Task: estimate the r²SCAN+rVV10 result for AcVF6 (R-3).
Answer: V/N 12.5 Å3/atom

Task: estimate the r²SCAN+D4 result for 2H-WSeS.
Answer: formation energy -0.76 eV/atom

Q: What does DFT-r2SCAN give for SrCaPb (F-43m)?
A: The ρ is 4.63 g/cc and the E_coh per atom is 2.92 eV/atom.

Q: What does DFT-HSE06 give for BaCa2P2 (I4/mmm)?
A: The theoretical smallest direct gap is 1.11 eV.